formula	symmetry	method	E_form [eV per atom]
TiTaRhAl	P4mm	PET-MAD-S 1.6 (machine-learned potential)	-0.45